Computed values

| Compound | Space group | Case | Functional | Remark | Result |
|---|---|---|---|---|---|
| Au | Fm-3m, no. 225 | diffusion of interstitial Cl | DFT (r2SCAN) | not checked against measurements; the small cell strains the interstitial, raising its energy; the small cell strains the saddle, raising its energy; the barrier differs much at the rougher settings that chose the path | migration energy for three-dimensional diffusion excluding zero-point energy 0.34 eV; ZPE-corrected migration barrier for 3D diffusion 0.33 eV |
| Ni | Fm-3m | S migration by the interstitial mechanism, ferromagnetic | PBEsol on rescaled RPBE geometries | not checked against measurements | migration energy for three-dimensional diffusion excluding zero-point energy 1.17 eV; ZPE-corrected 3D migration barrier (ZPE from RPBE) 1.14 eV |
| Nb2N | P-31m, no. 162 | diffusion of interstitial Cl, at rest Cl takes a site of N and pushes that atom out | PBEsol on rescaled r²SCAN geometries | not checked against measurements; the lowest interstitial has a host atom off its site, which may take a high barrier to reach; in the undisturbed crystal it would dissolve less, bind to vacancies more strongly and perhaps move faster; the small cell strains the saddle, raising its energy; reaching this path from the most stable site may cost more | migration energy for three-dimensional diffusion excluding zero-point energy 3.09 eV; migration energy Em for three-dimensional diffusion including r2SCAN ZPE 3.09 eV |
| Mo3Si | Pm-3n, no. 223 | diffusion of interstitial C | DFT (r2SCAN) | not checked against measurements | migration energy for three-dimensional diffusion excluding zero-point energy 0.38 eV; ZPE-corrected migration barrier for 3D diffusion 0.36 eV |